Task: estimate the vdW-DF-cx result for Ru<sub>3</sub>ZnGe<sub>2</sub> (P4/mmm).
Answer: DOS near E<sub>F</sub> (about ±0.4 eV) 0.676 states/eV per atom